Computed values

We ran ωB97M(2) with measured sublimation enthalpies and rev-vdW-DF2's formation energy of the solid on the reaction Ni(CH2CHCH2)2(g) + 2 SiH3N(CH3)2(g) → NiSi2(s) + CH3CHCH2(g) + 2 HN(CH3)2(g) + CH2CCH2(g) + 2 H2(g) (remark: the same calculation in ωB97M-V missed its lab check) and found that its reaction enthalpy at 298 K is 0.58 eV.
We ran ωB97M-V with measured sublimation enthalpies and rev-vdW-DF2's formation energy of the solid on the reaction ScBr3(g) + 5/2 SiH2Cl2(g) → ScSi(s) + 3/2 SiBr2(g) + 5 HCl(g) (remark: this method missed its lab check) and found that its reaction enthalpy at 298 K is 6.06 eV.
When the reaction Ni(iPr-dad)2(g) + 1/2 Si2Cl6(g) + 3/2 H2(g) → NiSi(s) + 2 CH3C(CH2)NH2(g) + 2 CH2CNH(g) + 3 C2H4(g) + 3 HCl(g) (iPr-dad: 1,4-diisopropyl-1,4-diazabutadiene) is calculated with ωB97M-V with measured sublimation enthalpies and rev-vdW-DF2's formation energy of the solid (remark: this method missed its lab check), the reaction enthalpy at 298 K is 6.40 eV.
We ran CCSD(T) with measured sublimation enthalpies and rev-vdW-DF2's formation energy of the solid on the reaction Sc(Me-amd)Cp2(g) + 27/5 Al(CH3CH(CH2)CH3)3(g) → Al3Sc(s) + 12/5 AlCp(g) + 81/5 CH3C(CH2)CH3(g) + 2 HCN(g) + 53/5 H2(g) (Me-amd: N,N'-dimethylacetamidinate) and found that its reaction enthalpy at 298 K is 17.76 eV.
When the reaction Co(tmeda)Cl2(g) + 1/2 Si2H6(g) → Co(s) + CH3N(CH3)CHCHN(CH3)CH3(g) + SiCl2(g) + 5/2 H2(g) (tmeda: tetramethylethylenediamine) is calculated with ωB97M-V with measured sublimation enthalpies (remark: this method missed its lab check), the reaction enthalpy at 298 K is 2.12 eV.
When the reaction 3 Al(CH3CH(CH2)CH3)3(g) + Cu(acac)2(g) → CuAl(s) + 2 Al(CH3CH(CH2)CH3)2(acac)(g) + 5 CH3C(CH2)CH3(g) + 5/2 H2(g) (acac: acetylacetonate) is calculated with ωB97M(2) with measured sublimation enthalpies and rev-vdW-DF2's formation energy of the solid (remark: the same calculation in ωB97M-V missed its lab check), the reaction enthalpy at 298 K is -2.27 eV.
When the reaction Ni(CH2CHCH2)2(g) + 12 H2O(g) → Ni(s) + 6 CO2(g) + 17 H2(g) is calculated with ωB97M(2) with measured sublimation enthalpies (remark: the same calculation in ωB97M-V missed its lab check), the reaction enthalpy at 298 K is 4.65 eV.
When the reaction MoF6(g) + 14/3 SiH3Cl(g) → MoSi2(s) + 7/6 SiCl4(g) + 3/2 SiF4(g) + 7 H2(g) is calculated with ωB97M-V with measured sublimation enthalpies and rev-vdW-DF2's formation energy of the solid (remark: this method missed its lab check), the reaction enthalpy at 298 K is -10.58 eV.
When the reaction Mo(C6H6)2(g) + 6 NH3(g) → Mo(s) + 6 HCN(g) + 6 CH4(g) is calculated with CCSD(T) with measured sublimation enthalpies, the reaction enthalpy at 298 K is 2.88 eV.
We ran CCSD(T) with measured sublimation enthalpies on the reaction of one gaseous WO$_2$Cl$_2$ with 3 gaseous SiH$_4$ to give solid tungsten plus one gaseous SiCl$_2$, 2 gaseous SiO and 6 gaseous H$_2$ and found that its reaction enthalpy at 298 K is 2.91 eV.
We ran ωB97M(2) with measured sublimation enthalpies on the reaction Pt(acac)2(g) + 6 N2H4(g) → Pt(s) + 6 HCN(g) + 4 CO(g) + 7 H2(g) + 6 NH3(g) (acac: acetylacetonate) (remark: the same calculation in ωB97M-V missed its lab check) and found that its reaction enthalpy at 298 K is 1.54 eV.
When the reaction Ti(N(CH3)2)3Cp(g) + 2 SiH3N(CH3)2(g) → TiSi2(s) + CpH(g) + 3 HN(CH3)2(g) + 2 CH3NCH2(g) + 2 H2(g) is calculated with ωB97M(2) with measured sublimation enthalpies and rev-vdW-DF2's formation energy of the solid (remark: the same calculation in ωB97M-V missed its lab check), the reaction enthalpy at 298 K is 2.96 eV.
We ran CCSD(T) with measured sublimation enthalpies and rev-vdW-DF2's formation energy of the solid on the reaction NiCp(NO)(g) + AlH(CH3)2(g) → NiAl(s) + CpH(g) + HCN(g) + CO(g) + 5/2 H2(g) and found that its reaction enthalpy at 298 K is -1.27 eV.
We ran ωB97M-V with measured sublimation enthalpies and rev-vdW-DF2's formation energy of the solid on the reaction Ta((CH3)3CN)(N(CH3)2)3(g) + 3 [Al(CH3)2Cl]2(g) → Al3Ta(s) + 3 Al(CH3)Cl2(g) + CH3C(CH2)CH3(g) + 3 CH3NCH2(g) + 5/4 C2H4(g) + HCN(g) + 3/2 H2(g) + 11/2 CH4(g) (remark: this method missed its lab check) and found that its reaction enthalpy at 298 K is 8.03 eV.
When the reaction W(C$_6$H$_6$)$_2$(gas) + 4 SiH$_3$Cl(gas) ⟶ WSi$_2$(solid) + 2 SiCl$_2$(gas) + 6 C$_2$H$_2$(gas) + 6 H$_2$(gas) is calculated with CCSD(T) with measured sublimation enthalpies and rev-vdW-DF2's formation energy of the solid, the reaction enthalpy at 298 K is 11.69 eV.
When the reaction RhF6(g) + 2 Al(CH3)2Cl(g) + 3 H2(g) → RhAl(s) + Al(CH3)Cl2(g) + 3 CH3(g) + 6 HF(g) is calculated with CCSD(T) with measured sublimation enthalpies and rev-vdW-DF2's formation energy of the solid, the reaction enthalpy at 298 K is -7.62 eV.